Relaxed structures from a DFT study of an N vacancy near the interface of Al2SiO5 on GaN(0001)

They can include metastable forms and reference structures, such as a clean host or a free molecule. Learned potentials proposed many of the starting structures, and made any amorphous part.

A reaction's end (Al30Ga75H6N74O76Si15, charge +1), relaxed in r2SCAN:
276
Lattice="11.4785 0 0 -0.4415 11.47 0 0.5053 -0.5656 23.5528" pbc="T T T"
N 2.721 3.998 0.045
N 7.256 8.616 0.035
N 1.008 10.145 0.045
N 0.494 1.675 0.059
N 8.093 5.561 0.075
N 10.299 7.851 0.066
N 9.405 10.879 0.086
Ga 8.475 0.728 0.49
Ga 5.413 1.499 0.475
Ga 7.586 3.742 0.536
Ga 3.652 7.541 0.522
Ga 2.307 2.209 0.592
Ga 10.702 3.016 0.624
Ga 4.533 4.532 0.555
Ga 1.43 5.306 0.609
Ga 9.893 6.009 0.604
Ga 6.714 6.837 0.611
Ga 5.863 9.836 0.551
Ga 2.837 10.556 0.573
Ga 0.6 8.339 0.656
Ga 8.951 9.084 0.717
Ga -0.31 11.388 0.711
N 8.489 0.685 2.48
N 5.431 1.447 2.46
N 2.394 2.221 2.506
N 7.622 3.741 2.509
N 4.544 4.515 2.53
N 3.623 7.564 2.527
N 5.855 9.879 2.524
N 2.764 10.623 2.547
N 10.717 2.973 2.602
N 1.436 5.298 2.573
N 9.846 6.033 2.574
N 6.743 6.814 2.573
N 0.571 8.35 2.598
N 8.964 9.103 2.637
N 0.117 -0.054 2.662
Ga 0.64 1.748 3.071
Ga 5.851 3.233 3.142
Ga 2.789 4.023 3.149
Ga 6.73 0.181 3.159
Ga 3.686 0.925 3.153
Ga 8.919 2.46 3.163
Ga 11.159 4.763 3.213
Ga 8.058 5.527 3.174
Ga 4.964 6.301 3.156
Ga 1.893 7.069 3.225
Ga 10.284 7.814 3.229
Ga 7.166 8.595 3.196
Ga 4.086 9.341 3.167
Ga 1.015 10.131 3.241
Ga 9.358 10.899 3.225
H 1.172 1.962 4.685
N 6.713 0.165 5.125
N 3.664 0.918 5.123
N 8.862 2.447 5.123
N 5.819 3.23 5.108
N 2.776 4.036 5.119
N 8.048 5.516 5.139
N 4.947 6.303 5.12
N 4.045 9.352 5.138
N 11.147 4.683 5.171
N 1.852 7.063 5.176
N 10.267 7.807 5.181
N 7.132 8.577 5.151
N 0.949 10.172 5.202
N 9.304 10.831 5.17
Ga 8.457 0.663 5.805
Ga 5.416 1.449 5.772
H 11.23 1.433 5.76
Ga 2.467 2.264 5.762
Ga 7.56 3.742 5.768
Ga 4.531 4.536 5.766
Ga 1.429 5.265 5.798
Ga 9.815 6.017 5.784
Ga 6.702 6.792 5.768
Ga 3.634 7.566 5.794
Ga 0.547 8.338 5.837
Ga 8.886 9.046 5.803
Ga 5.81 9.854 5.786
Ga 2.743 10.624 5.826
Ga 10.525 2.999 5.882
Ga 11.001 11.243 5.947
N 5.362 1.456 7.718
N 2.26 2.188 7.704
N 7.582 3.722 7.721
N 4.484 4.501 7.716
N 1.419 5.266 7.739
N 9.82 6.027 7.723
N 6.689 6.781 7.718
N 3.631 7.554 7.739
N 5.809 9.858 7.739
N 8.482 0.673 7.753
N 10.661 2.984 7.791
N 0.555 8.347 7.786
N 8.91 9.074 7.756
N 2.728 10.605 7.785
N 11.536 -0.142 7.868
Ga 8.037 5.524 8.319
Ga 6.692 0.184 8.351
Ga 3.62 0.91 8.4
Ga 0.491 1.677 8.399
Ga 8.893 2.457 8.415
Ga 5.802 3.242 8.368
Ga 2.732 3.997 8.384
Ga 11.141 4.767 8.389
Ga 4.929 6.271 8.406
Ga 1.88 7.047 8.398
Ga 10.259 7.813 8.379
Ga 7.131 8.563 8.37
Ga 4.057 9.316 8.431
Ga 0.988 10.111 8.513
Ga 9.301 10.838 8.477
N 8.06 5.538 10.241
N 6.688 0.218 10.268
N 5.797 3.258 10.31
N 2.723 3.988 10.348
N 11.153 4.748 10.327
N 1.883 7.041 10.328
N 10.292 7.805 10.314
N 7.122 8.556 10.304
N 3.616 0.909 10.366
N 0.485 1.681 10.355
N 8.924 2.475 10.36
N 4.921 6.247 10.361
N 4.052 9.289 10.381
N 9.281 10.838 10.443
N 0.967 10.156 10.512
Ga 5.382 1.459 10.939
Ga 2.268 2.194 10.893
Ga 7.577 3.79 10.87
Ga 9.814 6.032 10.875
Ga 6.7 6.766 10.901
Ga 5.825 9.871 10.904
Ga 8.409 0.697 10.993
Ga 10.681 2.996 10.993
Ga 1.421 5.288 10.976
Ga 0.568 8.304 10.966
Ga 8.883 8.994 11.034
Ga 11.469 -0.076 11.067
Ga 4.482 4.497 11.051
Ga 3.625 7.513 11.122
Ga 2.804 10.583 11.128
H 8.974 8.593 12.504
O 6.026 10.35 12.603
O 2.222 2.083 12.748
O 7.553 3.829 12.714
O 9.781 5.669 12.714
O 6.832 6.405 12.684
O 8.335 1.081 12.849
O 5.439 1.812 12.796
O 0.96 8.164 12.768
O 11.079 0.371 12.912
O 11.091 3.151 12.889
O 4.142 4.158 12.917
O 1.179 5.442 12.872
O 3.562 7.066 12.897
O 3.315 10.435 12.885
Al 7.094 2.256 13.418
Al 0.607 1.775 13.528
Al 11.129 4.826 13.505
Al 8.179 5.426 13.525
Al 3.853 2.237 13.61
Al 2.145 6.652 13.802
Al 9.498 0.181 13.9
O 8.139 10.089 14.022
Si 6.45 10.081 14.098
Si 0.549 8.818 14.193
Al 6.341 7.045 14.29
O 1.333 10.204 14.434
Si 2.873 10.792 14.381
Si 4.271 4.762 14.452
O 10.488 8.884 14.469
O 3.45 0.89 14.646
O 8.116 7.03 14.63
O 5.93 8.655 14.623
O 5.558 5.593 14.847
O 8.768 4.47 14.886
Al 8.833 8.627 14.859
O 7.108 2.41 15.084
O 4.083 3.249 15.139
O 2.947 5.514 15.108
O 1.155 7.543 15.094
O 6.473 -0.27 15.152
O 0.789 1.746 15.199
O 11.2 5.247 15.277
O 9.733 0.764 15.472
O 3.556 10.279 15.843
Si 9.769 4.761 16.044
Al 0.098 6.762 16.447
O 8.633 9.227 16.432
Al 5.618 -0.364 16.648
Al 1.073 0.844 16.582
Si 6.681 2.452 16.581
O 5.315 1.534 16.848
Al 3.638 2.414 16.764
O 10.114 3.383 16.885
O 0.761 10.595 16.874
Al 9.505 1.382 17.017
O 1.778 3.523 16.993
Al 2.784 5.058 16.977
O 9.699 6.125 16.961
O 6.624 3.909 17.22
O 2.698 0.991 17.309
O 1.465 6.191 17.432
O 11.16 8.163 17.408
Al 2.662 10.65 17.392
O 7.786 1.62 17.526
Al 0.245 3.257 17.732
O 3.895 6.63 17.697
O 6.712 6.803 17.731
O 4.022 3.904 17.752
Si 8.151 9.712 17.839
O 6.538 10.142 17.754
O 11.318 1.404 17.895
Si 0.394 9.44 17.972
O 9.374 -0.269 18.236
Al 8.434 6.753 18.228
O 2.03 9.074 18.191
O 4.217 10.819 18.214
Al 2.414 7.345 18.447
Si 5.324 6.917 18.525
Al 5.579 4.101 18.592
O 8.44 8.459 18.841
O 11.329 4.113 19.201
Al 5.451 10.081 19.215
O 11.254 10.205 19.217
Al 10.757 0.157 19.256
O 8.826 5.322 19.272
O 4.97 8.319 19.292
Al 7.552 1.73 19.377
O 9.174 2.551 19.453
O 6.221 2.831 19.634
O 5.394 5.6 19.551
Si 9.756 4.102 19.671
O 7.106 0.083 19.955
O 2.072 6.996 20.055
O 10.693 0.909 20.909
O 5.368 10.037 21.085
O 1.759 -0.363 21.305
O 7.674 1.968 21.343
O 1.431 2.574 21.295
O 10.113 3.827 21.302
O 2.334 4.74 21.272
O 9.403 7.302 21.3
O 6.371 7.504 21.339
O 8.067 9.869 21.341
O 4.625 2.612 21.4
O 2.945 9.058 21.371
Al 9.444 2.147 21.531
Si 6.256 2.939 21.496
Al 0.467 4.239 21.528
O 6.714 4.482 21.498
Al 5.687 5.882 21.492
O 0.296 6.033 21.469
Si 2.43 6.366 21.485
O 4.064 6.685 21.5
Al 4.626 8.442 21.506
O 0.241 8.659 21.46
Si 6.777 10.811 21.47
Al 0.843 1 21.748
Al 7.948 8.149 21.678
Al 3.068 3.227 21.751
Si 1.532 9.6 21.814
Si 10.887 7.322 21.857
H 4.108 0.32 22.512
H 8.567 5.008 22.607
H 9.922 10.234 22.619
N 7.204 -0.339 23.25
N 9.483 1.936 23.433
N 6.332 2.698 23.409
N 2.327 6.531 23.366
N 4.132 0.348 23.534
N 11.707 4.175 23.499
N 5.496 5.731 23.52
N 4.647 8.742 23.488

A reaction's end (Al30Ga75H6N74O76Si15, charge +1), relaxed in HSE06:
276
Lattice="11.4785 0 0 -0.4415 11.47 0 0.5053 -0.5656 23.5528" pbc="T T T"
N 3.558 0.945 0.07
N 0.447 1.684 0.071
N 2.676 3.966 0.111
N 8.058 5.565 0.074
N 10.271 7.863 0.073
N 7.226 8.617 0.058
N 0.974 10.161 0.074
N 9.378 10.889 0.105
Ga 8.443 0.738 0.482
Ga 5.366 1.506 0.495
Ga 7.553 3.745 0.529
Ga 3.623 7.548 0.529
Ga 10.657 3.03 0.617
Ga 4.493 4.524 0.578
Ga 1.404 5.315 0.621
Ga 9.857 6.023 0.601
Ga 6.68 6.835 0.617
Ga 5.836 9.846 0.559
Ga 2.803 10.568 0.602
Ga 2.202 2.206 0.728
Ga 0.571 8.348 0.66
Ga 8.925 9.095 0.724
Ga -0.343 11.418 0.757
N 8.456 0.696 2.474
N 5.379 1.454 2.486
N 10.633 3.034 2.548
N 7.57 3.756 2.502
N 3.607 7.575 2.536
N 5.834 9.889 2.531
N 4.495 4.507 2.557
N 1.418 5.309 2.579
N 9.806 6.066 2.562
N 6.711 6.819 2.578
N 0.55 8.35 2.599
N 8.937 9.116 2.646
N 2.744 10.631 2.577
N 0.088 -0.033 2.697
N 2.236 2.202 2.676
Ga 8.876 2.483 3.142
Ga 6.705 0.192 3.156
Ga 3.625 0.941 3.187
Ga 5.819 3.239 3.153
Ga 2.736 4.01 3.175
Ga 11.124 4.8 3.183
Ga 8.033 5.534 3.165
Ga 4.937 6.3 3.154
Ga 1.879 7.073 3.22
Ga 10.261 7.829 3.225
Ga 7.143 8.6 3.189
Ga 4.071 9.348 3.174
Ga 0.987 10.134 3.229
Ga 9.339 10.913 3.21
Ga 0.428 1.802 3.358
N 6.748 0.163 5.125
N 8.909 2.454 5.102
N 5.839 3.23 5.123
N 11.15 4.772 5.132
N 8.048 5.522 5.128
N 4.956 6.306 5.121
N 7.14 8.583 5.148
N 4.07 9.351 5.147
N 3.683 0.919 5.16
N 2.774 4.014 5.151
N 1.889 7.035 5.171
N 10.266 7.822 5.181
N 1.001 10.065 5.189
N 9.344 10.86 5.172
H 0.984 1.258 5.635
Ga 10.746 2.919 5.607
Ga 8.493 0.695 5.795
Ga 5.469 1.441 5.775
Ga 7.615 3.737 5.755
Ga 4.566 4.551 5.772
Ga 1.427 5.26 5.792
Ga 9.815 6.017 5.766
Ga 6.714 6.793 5.761
Ga 3.651 7.566 5.797
Ga 0.573 8.263 5.825
Ga 8.883 9.041 5.798
Ga 5.83 9.859 5.79
Ga 2.769 10.602 5.838
Ga 2.688 2.324 5.939
Ga 11.031 10.992 5.965
H 1.447 0.815 6.131
N 10.745 2.926 7.625
N 8.511 0.668 7.739
N 5.398 1.452 7.722
N 7.622 3.716 7.707
N 4.522 4.503 7.723
N 1.452 5.259 7.734
N 9.844 6.013 7.707
N 6.715 6.784 7.711
N 3.653 7.552 7.742
N 8.935 9.073 7.748
N 5.833 9.859 7.743
N 11.558 -0.149 7.837
N 2.354 2.212 7.815
N 0.576 8.339 7.777
N 2.752 10.607 7.796
Ga 6.73 0.184 8.35
Ga 8.974 2.46 8.334
Ga 11.166 4.718 8.314
Ga 8.063 5.518 8.3
Ga 3.681 0.893 8.45
Ga 0.536 1.681 8.38
Ga 5.846 3.238 8.366
Ga 2.777 4.032 8.433
Ga 4.96 6.275 8.406
Ga 1.899 7.041 8.394
Ga 10.282 7.797 8.364
Ga 7.154 8.562 8.367
Ga 4.084 9.31 8.436
Ga 1.017 10.097 8.516
Ga 9.319 10.839 8.469
N 8.083 5.532 10.22
N 6.723 0.216 10.265
N 0.522 1.673 10.332
N 8.976 2.476 10.301
N 5.829 3.253 10.307
N 11.18 4.727 10.27
N 1.901 7.037 10.319
N 10.316 7.794 10.295
N 7.149 8.554 10.301
N 3.657 0.898 10.397
N 2.755 3.998 10.377
N 4.949 6.245 10.358
N 4.08 9.283 10.383
N 9.313 10.838 10.424
N 0.99 10.152 10.501
Ga 7.621 3.776 10.841
Ga 9.845 6.013 10.833
Ga 2.301 2.193 10.89
Ga 6.731 6.759 10.888
Ga 5.855 9.872 10.904
Ga 8.448 0.711 10.964
Ga 5.424 1.457 10.952
Ga 10.717 2.99 10.969
Ga 1.432 5.286 10.964
Ga 0.586 8.299 10.956
Ga 8.915 8.991 11.013
Ga 11.496 -0.076 11.053
Ga 4.519 4.497 11.062
Ga 3.644 7.503 11.114
Ga 2.83 10.571 11.134
H 9.025 8.609 12.49
O 6.021 10.362 12.604
O 2.243 2.081 12.742
O 7.593 3.817 12.687
O 9.805 5.655 12.674
O 6.853 6.386 12.669
O 8.361 1.091 12.823
O 5.47 1.82 12.802
O 0.965 8.171 12.755
O 11.098 0.377 12.892
O 11.12 3.149 12.864
O 4.168 4.149 12.921
O 1.176 5.443 12.855
O 3.559 7.046 12.882
O 3.311 10.414 12.892
Al 7.127 2.263 13.419
Al 0.627 1.774 13.518
Al 11.134 4.819 13.494
Al 8.211 5.422 13.492
Al 3.875 2.232 13.608
Al 2.151 6.636 13.792
Al 9.514 0.184 13.88
O 8.155 10.091 13.99
Si 6.468 10.076 14.087
Si 0.559 8.809 14.185
Al 6.37 7.03 14.273
O 1.344 10.188 14.447
Si 2.877 10.784 14.383
Si 4.282 4.757 14.452
O 10.5 8.878 14.463
O 3.463 0.882 14.633
O 8.143 7.025 14.599
O 5.964 8.64 14.59
O 5.564 5.595 14.834
Al 8.842 8.628 14.836
O 8.802 4.473 14.852
O 7.13 2.409 15.089
O 4.097 3.243 15.136
O 2.953 5.499 15.1
O 1.162 7.528 15.073
O 6.495 -0.295 15.161
O 0.793 1.727 15.187
O 11.208 5.25 15.265
O 9.728 0.764 15.452
O 3.567 10.28 15.84
Si 9.781 4.762 16.029
Al 0.106 6.764 16.434
O 8.607 9.231 16.401
Al 5.628 -0.378 16.646
Al 1.094 0.863 16.587
Si 6.696 2.443 16.584
O 5.334 1.519 16.838
Al 3.671 2.402 16.754
O 10.109 3.387 16.871
O 9.703 6.122 16.948
O 0.789 10.614 16.886
Al 9.502 1.342 17.009
O 1.756 3.521 16.99
Al 2.769 5.041 16.971
O 6.611 3.89 17.233
O 2.72 0.999 17.302
O 1.466 6.192 17.422
O 11.174 8.178 17.373
Al 2.671 10.65 17.386
O 7.797 1.62 17.541
Al 11.703 3.258 17.725
O 4.012 3.893 17.741
O 3.892 6.616 17.699
O 6.708 6.783 17.746
Si 8.151 9.701 17.82
O 6.542 10.137 17.763
O 11.308 1.401 17.885
Si 0.409 9.443 17.961
O 9.383 -0.284 18.215
Al 8.432 6.742 18.22
O 2.036 9.066 18.182
O 4.225 10.81 18.206
Al 2.416 7.335 18.448
Si 5.317 6.905 18.53
Al 5.558 4.093 18.598
O 8.455 8.449 18.809
O 11.312 4.107 19.189
Al 5.447 10.065 19.215
O 11.26 10.203 19.203
Al 10.757 0.149 19.25
O 8.83 5.325 19.268
O 4.968 8.311 19.282
Al 7.525 1.735 19.397
O 9.147 2.559 19.488
O 6.179 2.82 19.647
O 5.371 5.593 19.558
Si 9.752 4.105 19.674
O 7.095 0.079 19.969
O 2.066 6.978 20.052
O 10.678 0.909 20.898
O 5.338 10.031 21.08
O 1.739 -0.355 21.328
O 1.402 2.583 21.325
O 10.108 3.838 21.303
O 2.314 4.74 21.331
O 9.382 7.314 21.317
O 7.636 1.976 21.351
O 4.588 2.627 21.428
O 6.339 7.501 21.367
O 2.908 9.048 21.403
O 8.025 9.857 21.363
Al 9.417 2.157 21.512
Si 6.218 2.94 21.512
O 6.671 4.483 21.51
Al 5.647 5.882 21.507
O 0.296 6.056 21.484
Si 2.394 6.372 21.5
O 4.033 6.692 21.518
Al 4.593 8.447 21.538
O 0.216 8.675 21.48
Si 6.742 10.806 21.48
Al 0.451 4.251 21.568
Al 7.917 8.142 21.708
Al 0.816 1.006 21.765
Al 3.031 3.215 21.812
Si 1.504 9.612 21.845
Si 10.867 7.336 21.87
H 3.994 0.391 22.605
H 8.526 5.013 22.608
H 9.917 10.243 22.641
N 7.16 -0.334 23.258
N 9.444 1.943 23.413
N 6.295 2.698 23.423
N 2.301 6.541 23.382
N 11.678 4.196 23.51
N 5.457 5.724 23.541
N 4.615 8.755 23.51

A reaction's end (Al30Ga75H6N74O76Si15, charge +1), relaxed in HSE06:
276
Lattice="11.4785 0 0 -0.4415 11.47 0 0.5053 -0.5656 23.5528" pbc="T T T"
N 3.57 0.933 0.045
N 0.444 1.684 0.072
N 2.675 3.971 0.09
N 8.053 5.566 0.075
N 10.271 7.867 0.067
N 7.227 8.614 0.058
N 0.982 10.149 0.057
N 9.369 10.885 0.087
Ga 8.442 0.737 0.484
Ga 5.371 1.5 0.495
Ga 7.542 3.748 0.526
Ga 3.624 7.543 0.528
Ga 10.637 3.051 0.566
Ga 4.487 4.523 0.579
Ga 1.399 5.31 0.613
Ga 9.853 6.029 0.592
Ga 6.676 6.837 0.624
Ga 5.837 9.842 0.561
Ga 2.809 10.559 0.593
Ga 2.23 2.204 0.679
Ga 0.575 8.34 0.655
Ga 8.924 9.096 0.727
Ga -0.345 11.389 0.71
N 8.464 0.7 2.478
N 5.381 1.448 2.483
N 10.606 3.056 2.496
N 7.559 3.76 2.501
N 3.604 7.565 2.533
N 5.839 9.887 2.531
N 2.256 2.191 2.636
N 4.478 4.498 2.561
N 1.411 5.297 2.576
N 9.799 6.073 2.556
N 6.704 6.823 2.585
N 0.553 8.344 2.592
N 8.942 9.128 2.65
N 2.752 10.619 2.562
N 0.094 -0.057 2.658
Ga 0.435 1.787 3.059
Ga 8.864 2.491 3.135
Ga 6.709 0.189 3.164
Ga 3.636 0.919 3.195
Ga 5.808 3.234 3.155
Ga 2.724 3.996 3.197
Ga 11.114 4.808 3.175
Ga 8.026 5.539 3.167
Ga 4.93 6.29 3.165
Ga 1.877 7.063 3.225
Ga 10.264 7.836 3.226
Ga 7.149 8.603 3.201
Ga 4.078 9.337 3.175
Ga 1.007 10.12 3.235
Ga 9.348 10.921 3.231
H 0.045 2.166 4.679
N 6.762 0.165 5.13
N 8.867 2.476 5.102
N 5.814 3.221 5.119
N 11.125 4.81 5.13
N 8.039 5.528 5.13
N 4.941 6.269 5.129
N 4.093 9.327 5.143
N 3.699 0.884 5.155
N 2.705 3.914 5.169
N 1.884 7.018 5.174
N 10.273 7.844 5.176
N 7.174 8.596 5.157
N 1.034 10.049 5.183
N 9.437 10.929 5.188
Ga 10.558 3.096 5.731
Ga 8.509 0.693 5.801
H 1.121 1.132 5.773
Ga 5.449 1.433 5.781
Ga 7.559 3.754 5.761
Ga 4.501 4.497 5.776
Ga 1.426 5.242 5.799
Ga 9.794 6.07 5.772
Ga 6.704 6.8 5.762
Ga 3.651 7.549 5.799
Ga 0.577 8.281 5.831
Ga 8.933 9.106 5.801
Ga 5.844 9.856 5.792
Ga 2.789 10.582 5.832
Ga 2.493 2.151 5.924
Ga -0.283 11.198 5.944
N 8.517 0.672 7.743
N 5.402 1.446 7.727
N 10.731 2.938 7.653
N 7.614 3.719 7.711
N 4.513 4.495 7.724
N 1.448 5.251 7.739
N 9.84 6.021 7.711
N 6.712 6.785 7.711
N 3.654 7.546 7.743
N 5.838 9.857 7.744
N 2.352 2.191 7.844
N 0.581 8.335 7.782
N 8.941 9.081 7.75
N 2.762 10.597 7.795
N 11.578 -0.146 7.86
Ga 11.166 4.74 8.343
Ga 8.058 5.522 8.305
Ga 6.734 0.181 8.351
Ga 0.549 1.668 8.392
Ga 8.952 2.457 8.361
Ga 5.834 3.233 8.37
Ga 2.773 4.007 8.425
Ga 4.956 6.267 8.403
Ga 1.901 7.036 8.396
Ga 10.286 7.808 8.369
Ga 7.162 8.564 8.363
Ga 4.087 9.305 8.436
Ga 3.681 0.886 8.453
Ga 1.023 10.096 8.517
Ga 9.345 10.843 8.46
N 8.084 5.532 10.225
N 6.726 0.215 10.267
N 0.515 1.679 10.346
N 8.97 2.479 10.316
N 5.827 3.251 10.312
N 11.177 4.731 10.286
N 1.903 7.034 10.323
N 10.319 7.796 10.301
N 7.152 8.552 10.298
N 3.659 0.893 10.405
N 2.753 3.994 10.377
N 4.95 6.24 10.357
N 4.084 9.279 10.386
N 9.317 10.839 10.425
N 0.996 10.15 10.509
Ga 9.841 6.019 10.845
Ga 2.302 2.189 10.891
Ga 7.614 3.78 10.851
Ga 6.729 6.761 10.889
Ga 5.859 9.869 10.902
Ga 8.45 0.705 10.968
Ga 5.425 1.453 10.955
Ga 10.715 2.991 10.982
Ga 1.436 5.284 10.97
Ga 0.591 8.299 10.959
Ga 8.916 8.995 11.012
Ga 11.499 -0.076 11.056
Ga 4.514 4.494 11.06
Ga 3.647 7.5 11.114
Ga 2.835 10.568 11.139
H 9.016 8.606 12.49
O 6.031 10.357 12.601
O 2.244 2.08 12.746
O 7.593 3.82 12.695
O 9.803 5.657 12.684
O 6.855 6.389 12.671
O 8.364 1.089 12.827
O 5.473 1.818 12.806
O 0.974 8.169 12.76
O 11.101 0.377 12.899
O 11.117 3.151 12.876
O 4.167 4.148 12.922
O 1.178 5.443 12.861
O 3.565 7.042 12.884
O 3.318 10.416 12.899
Al 7.129 2.261 13.42
Al 0.63 1.776 13.521
Al 11.135 4.822 13.501
Al 8.209 5.424 13.5
Al 3.876 2.234 13.607
Al 2.153 6.639 13.791
Al 9.518 0.186 13.882
O 8.16 10.094 13.997
Si 6.473 10.078 14.087
Si 0.565 8.81 14.187
Al 6.368 7.034 14.273
Si 2.881 10.787 14.387
Si 4.282 4.759 14.452
O 10.505 8.873 14.463
O 1.348 10.19 14.452
O 3.468 0.886 14.64
O 8.142 7.027 14.604
O 5.966 8.644 14.595
O 5.563 5.599 14.835
Al 8.846 8.628 14.836
O 8.798 4.478 14.865
O 7.141 2.408 15.09
O 4.103 3.244 15.137
O 2.952 5.497 15.103
O 1.169 7.532 15.078
O 6.498 -0.292 15.158
O 0.798 1.735 15.19
O 11.206 5.259 15.27
O 9.733 0.77 15.454
O 3.571 10.283 15.845
Si 9.781 4.772 16.038
Al 0.108 6.772 16.433
O 8.614 9.228 16.403
Al 5.633 -0.383 16.644
Al 1.102 0.883 16.596
Si 6.705 2.444 16.584
Al 3.693 2.396 16.747
O 5.346 1.518 16.838
O 10.107 3.404 16.893
O 0.794 10.63 16.892
Al 9.506 1.339 17.012
O 1.739 3.531 17.006
Al 2.762 5.039 16.97
O 9.704 6.133 16.955
O 6.614 3.891 17.232
O 2.73 1.01 17.309
O 1.466 6.198 17.425
O 11.179 8.19 17.369
Al 2.676 10.659 17.389
O 7.803 1.622 17.543
Al 11.696 3.268 17.748
O 4.012 3.892 17.734
O 3.894 6.621 17.702
O 6.707 6.789 17.746
Si 8.153 9.701 17.818
O 6.544 10.135 17.758
O 11.306 1.409 17.893
Si 0.414 9.452 17.958
O 9.386 -0.283 18.212
Al 8.431 6.749 18.219
O 2.04 9.073 18.181
O 4.231 10.814 18.208
Al 2.418 7.342 18.444
Si 5.317 6.908 18.531
Al 5.557 4.094 18.593
O 8.454 8.453 18.812
Al 10.758 0.149 19.249
O 11.309 4.106 19.227
Al 5.453 10.067 19.215
O 11.263 10.207 19.205
O 8.822 5.329 19.268
O 4.972 8.312 19.289
Al 7.517 1.731 19.392
O 9.137 2.562 19.498
O 6.174 2.819 19.642
O 5.373 5.592 19.556
Si 9.736 4.11 19.685
O 7.1 0.071 19.962
O 2.068 6.988 20.05
O 10.673 0.91 20.897
O 5.343 10.032 21.082
O 1.738 -0.354 21.329
O 7.619 1.962 21.349
O 1.397 2.582 21.316
O 10.085 3.844 21.314
O 2.31 4.741 21.304
O 9.38 7.315 21.313
O 4.581 2.618 21.419
O 6.342 7.497 21.366
O 2.917 9.054 21.388
O 8.028 9.856 21.364
Al 9.401 2.156 21.502
Si 6.209 2.934 21.507
Al 0.442 4.258 21.532
O 6.668 4.475 21.508
Al 5.65 5.878 21.505
O 0.292 6.061 21.47
Si 2.397 6.371 21.492
O 4.036 6.687 21.513
Al 4.599 8.443 21.527
O 0.217 8.677 21.469
Si 6.745 10.806 21.48
Al 7.917 8.141 21.709
Al 0.812 1.006 21.758
Al 3.027 3.22 21.791
Si 1.51 9.608 21.829
Si 10.866 7.34 21.862
H 4.021 0.371 22.579
H 8.519 5.015 22.609
H 9.884 10.235 22.623
N 7.163 -0.337 23.259
N 9.428 1.941 23.4
N 6.286 2.696 23.422
N 2.302 6.534 23.374
N 11.676 4.208 23.485
N 5.458 5.72 23.54
N 4.62 8.748 23.503
